DFT results

ilmenite-type ZnSnO3 (R-3) by SevenNet-l3i5 (machine-learned potential) -> V/N 11.9 Å³/atom
IrPTe (Pmn2_1, no. 31) by TM -> V/N 18.9 Å³/atom
Ag2In2SO3 (Pm) by r²SCAN -> V/N 15.9 Å³/atom
TiV2NiSi2 (R-3m, no. 166) by GGA-PBEsol -> V/N 15.2 Å³/atom